With PBEsol on r2SCAN geometries, we obtain for an interstitial beryllium atom (Be_i) in W [Pm-3n] (remark: not checked against measurements) a dissolution energy of Be, referenced to bulk Be of 3.59 eV.
With ωB97M-V/SMD//B3LYP-D4, we obtain for the aqueous cleavage of the Si-O bond of Si(OSiH3)2F-OSiH3 (a cluster model of SiO2) by water (3 further explicit waters, in pure water, associative path) (remark: this method missed its lab check) an electronic energy of the third intermediate (an adduct) with respect to the isolated reactants of -7.4 kJ mol⁻¹ and a ΔE_elec of adduct IM4 relative to the isolated reactants of -9.5 kJ mol⁻¹.
Calculations on SiH3N(C(CH3)(NCH(CH3)2))(CH(CH3)2)* on Cu(111) with rev-vdW-DF2 (remark: this method missed its lab check on binding energies; a lower, chelated state may have been missed) yield a ΔG of adsorption at 200 °C and a pressure of 10 Pa, harmonic adsorbate model of 0.57 eV, a ΔG of adsorption at 300 °C and a pressure of 10 Pa, harmonic adsorbate model of 0.88 eV and a ΔG of adsorption at 400 °C and a pressure of 10 Pa, harmonic adsorbate model of 1.19 eV.
With DFT (r2SCAN), we obtain for Co substituting for Cu at the coincidence interface of Al-terminated θ-CuAl2(001) with TiN(001) (one solute atom per 0.72 nm², matched at 1:4 surface cells, rotated by 0°, TiN strained by 0.3% and 0.3%) (remark: not checked against measurements; an idealized interface, with no sites tried inside the TiN) a lowest segregation energy, referenced to a substitutional site in bulk CuAl2 (negative values favour segregation) of -0.44 eV.
With ωB97M-V/SMD//B3LYP-D4, we obtain for HF2⁻ attack on an AlCl2(H2O)-NHAl(OH)2(H2O) cluster representing AlN with Al–N bond rupture in aqueous medium (3 additional explicit water molecules, 1 M etchant, pathway in which the metal first binds the incoming group) (remark: this method missed its lab check; includes the metal's uptake of water; the metal may hold too few waters; forms with a further bridge, which can be much lower, were left out) an electronic energy ΔE of the product complex referenced to the free reactants of -191.9 kJ mol⁻¹.
With transition-state theory on HSE06//r2SCAN+rVV10, we obtain for a single Y adatom on diamond(111), with one H on each top C atom (remark: the same calculation in r2SCAN+rVV10 missed its lab check on barriers; the prefactor is assumed, and may be tenfold off; only a scale, as the barrier is under 3 kT) a single-path hopping rate in the most favorable direction at 25 °C of 3.9e+12 s⁻¹, a single-path hopping rate in the most favorable direction at 100 °C of 5.4e+12 s⁻¹, a single-path hopping rate in the most favorable direction at 250 °C of 8.4e+12 s⁻¹ and a single-path hopping rate in the most favorable direction at 400 °C of 1.1e+13 s⁻¹.
With LAK on r2SCAN geometries, we obtain for an O atom (bonded to 2 In and 2 Zn; 3.33 Å from the defect) at an O vacancy (charge +2; the missing O was bonded to 1 In, 2 Ga and 1 Zn; nearest metals In at 1.9 Å, Ga at 2.2 Å, Zn at 2.2 Å, Ga at 2.3 Å and Zn at 2.9 Å) in amorphous In-Ga-Zn-O (In:Ga:Zn = 2:1:1) (remark: such values missed their lab check; a learned potential made the glass) a ¹⁷O quadrupole coupling C_Q (eQV_zz/h) of 3.16 MHz.
Calculations on a single Au atom adsorbed at the B step edge (triangular microfacet) of Rh(111) with transition-state theory on PBEsol (remark: the same calculation in r2SCAN+rVV10 missed its lab check on barriers; the prefactor is assumed, and may be tenfold off) yield a step-edge exchange rate per path for adatom descent at 25 °C of 0.039 s⁻¹, a step-edge exchange rate per path for adatom descent at 100 °C of 20 s⁻¹, a step-edge exchange rate per path for adatom descent at 250 °C of 24000 s⁻¹ and a step-edge exchange rate per path for adatom descent at 400 °C of 1.2e+06 s⁻¹.
Calculations on one impact of a neutral 25 eV Ar atom on Si(100)-(2×1), with one H on each dimer atom, after adding 5.1 HCl per nm² (incidence normal to the surface, impact site 0.1 Å from the uppermost Si atom, passing 1.65 Å from Cl sitting 1.1 Å above the top and 0.10 Å from Si sitting at the top, target at 0 K, depths relative to the host's topmost atom, positive down) with r2SCAN molecular dynamics (remark: one trajectory, not a mean) yield a potential energy gained by the system at time 1.2 fs of -0.01 eV, a potential energy gained by the system at time 7.1 fs of 0.10 eV, a potential energy gained by the system at time 13 fs of 0.98 eV, a potential energy gained by the system at time 19 fs of 4.41 eV, a potential energy gained by the system at time 26.9 fs of 10.88 eV and a potential energy gained by the system at time 31.5 fs of 13.26 eV.
With hybrid DFT (HSE06), we obtain for wurtzite-type AlN with strontium substituted on 25% and germanium on 25% of the cation sites (cell and ions relaxed to zero stress, one Al24Sr12Ge12N48 SQS cell, single ferroelectric domain) (remark: the same calculation in r2SCAN+rVV10 missed its lab check) a piezoelectric charge coefficient (d33) of 4.0 pm/V, a piezoelectric charge coefficient (d31) of -2.0 pm/V, a piezoelectric charge coefficient (d15) of -3.2 pm/V and a film piezoelectric modulus d33,f under substrate clamping, along c of 2.60 pm/V.
With r2SCAN+rVV10, we obtain for the band of the O-H stretch of weakly hydrogen-bonded OH bonded to Si (4 modes per cell) at the reacting site after the step O-H* + MoOCl4 → O-MoOCl3* + HCl on hydroxylated (101) face of α-cristobalite SiO2 with 4.9 OH nm⁻² present as single silanols (lateral cell size 1.6 nm²) (remark: such values missed their lab check in r2SCAN+rVV10; the product may have lower forms; rough for a hydrogen-bonded group) a Morse estimate of the anharmonic vibrational wave number of 3555 cm^-1.
With DFT (r2SCAN), we obtain for platinum substituting for magnesium (Pt_Mg) in periclase (MgO) (total magnetic moment 1 μB for q = +1 and 2 μB for q = 0) (remark: the carrier changes its orbital on the way; such barriers missed their lab check, and real ones can be far lower) a height of the crossing point above the initial-state minimum in the configuration coordinate diagram, electron capture at q = +1 of 0.32 eV, a Marcus barrier for electron capture in charge state +1 of 0.39 eV and a non-radiative hole-capture barrier by Marcus theory, starting from charge state 0 of 0.16 eV.
With r2SCAN+rVV10, we obtain for a C atom (in C2H5Ga; bonded to 2 H, C and Ga) of reacted GaEt3 (split into C2H5Ga (on Ir) and 2 × C2H5 (on Ir)) on bare Ir(111) (coverage 0.98 per nm²) (remark: other products may be lower) a C–H bond length of 1.09 angstrom, a bond length d(C-C) of 1.53 angstrom, a C–Ga bond length of 1.96 angstrom and a height h above the top non-H atom of the adsorbate-free slab of 3.9 angstrom.
With transition-state theory with Eckart tunneling on PBE0-D3(BJ)//ωB97X-D3(BJ), we obtain for the gas-phase protolysis TiCl4 + CH3SH → Ti(CH3S)Cl3 + HCl (remark: the same calculation in ωB97M-V missed its lab check on rates) a decadic logarithm of the reaction rate constant in cm³ per molecule per second at 100 °C in the high-pressure limit of -22.2, a decadic logarithm of the reaction rate constant in cm³ per molecule per second at 200 °C in the high-pressure limit of -20.4, a decadic logarithm of the reaction rate constant in cm³ per molecule per second at 300 °C in the high-pressure limit of -19.2 and a decadic logarithm of the reaction rate constant in cm³ per molecule per second at 400 °C in the high-pressure limit of -18.3.
With r2SCAN+rVV10, we obtain for the band of the C-H stretch of CH3 bonded to two Si (the 3rd highest in wavenumber of 3 such; one mode per cell) at the reacting site after the step SiMe3(NMe2) → SiMe3* + NMe2* on bare (0001)-oriented β-Si3N4 surface (lateral cell size 1.5 nm²) (remark: not checked against measurements; the product may have lower forms) an infrared band strength per cell for out-of-plane polarisation of 24 km/mol.
Calculations on the yttrium–hydrogen complex (Y_Ge–H_i) in α-quartz GeO2 (charge 0, atom: Y with 4 O at 2.07 to 2.30 Å, part of the defect) with PBEsol ΔSCF on r2SCAN geometries (remark: such values missed their lab check, which had only other elements) yield an Y 3d core-level binding energy shift relative to substitutional Y on the Ge site in charge state -1 of 1.20 eV.